Calculated properties

compound & symmetry & observed & method & result \\
\hline
FeSi-type OsSi & - & density = 13.71 g/cm³ (FeSi type), a = 4.729 Å (cubic FeSi type, 300 K) & PBEsol & density 13.59 g/cm³; mean distance to the nearest neighbour 2.381 Å; lattice constant a 4.744 Å; mean distance from the Os site to its 13 nearest neighbours 2.714 Å \\
HgZn3S4 & P3m1 & - & Stillinger-Weber (force field) & volume 21.1 Å³ per atom \\